crystal & symmetry & functional & density [g/cm³] & mean distance to the nearest neighbour [Å] & lattice constant a [Å] & lattice constant c [Å] & mean distance from the Bi site to its 3 nearest neighbours [Å] \\
\hline
Bi2TeO6 & R-3 & PBEsol & 7.644 & 2.042 & 5.988 & 13.46 & 2.392 \\